Computed values

Task: estimate the PBEsol result for hexagonal Mg$_{2}$NiSi in P6$_{3}$/mmc.
Answer: atomic volume 15.5 A^3/atom

Q: What does HSE06 give for monoclinic CuIrRu$_{8}$Ni$_{6}$ in C2/m?
A: The atomic volume is 12.3 A^3/atom.